Computed values

- ScAg₇Zn₅ in Imm2: DFT (r2SCAN) real part of the relative permittivity at 633 nm -16, Im(ε) at 633 nm 13
- SrPt₄Ga₆ in P-6m2: DFT (r2SCAN) real part of the relative permittivity at 633 nm -12, Im(ε) at 633 nm 16
- PdZr₆N₄ in Cmcm: DFT (r2SCAN) real part of the relative permittivity at 633 nm -6.1, Im(ε) at 633 nm 18
- YPd₂In in Fm-3m: DFT (r2SCAN) real part of the relative permittivity at 633 nm -6.6, Im(ε) at 633 nm 4.6
- LaPt₄B in P6/mmm: DFT (r2SCAN) real part of the relative permittivity at 633 nm -3.2, Im(ε) at 633 nm 24
- Sr₂Ca₅Sn₃N₂ in Cmmm: DFT (r2SCAN) real part of the relative permittivity at 633 nm 9.3, Im(ε) at 633 nm 8.6
- BaPt2Al5 in Immm: DFT (r2SCAN) real part of the relative permittivity at 633 nm -5.1, Im(ε) at 633 nm 16
- Y₂NiRu₃ in R-3m: DFT (r2SCAN) real part of the relative permittivity at 633 nm -13, Im(ε) at 633 nm 33